Calculations on Sb2S5 (antimony(V) sulfide) (P21) with HSE06 yield a theoretical energy band gap of 1.63 eV.
Calculations on alpha-V2O5 (Pmmn) with r2SCAN+U yield a net magnetization of 0.00 μB per atom.
With r2SCAN, we obtain for the (112) RuAl3 surface (I4/mmm) an electron work function of 4.38 eV.
Calculations on VRh3 (Pm-3m) with r2SCAN yield a density of 11.11 g/cm3, an E_hull (compound itself excluded from the hull) of 9 meV per atom, an atomization energy per atom of 5.66 eV atom⁻¹ and an electronic density of states at the Fermi level N(E_F) of 0.52 per eV per atom.